Computed values

Formula, Symmetry, Functional, Result
CsKFe2I8, C2/m, r2SCAN+U+rVV10, per-atom electron population of the occupied I(5p) states 5.5; centroid of the occupied I 5p PDOS (E_VBM = 0) -1.33 eV
MnTiO4, I-4m2, r2SCAN+U, per-atom electron population of the occupied Mn(3d) states 4.7; centroid of the occupied Mn 3d PDOS (E_VBM = 0) -3.91 eV; per-atom electron population of the occupied Ti(3d) states 1.9; centroid of the occupied Ti 3d PDOS (E_VBM = 0) -3.42 eV; per-atom electron population of the occupied O(2p) states 4.9; centroid of the occupied O 2p PDOS (E_VBM = 0) -2.66 eV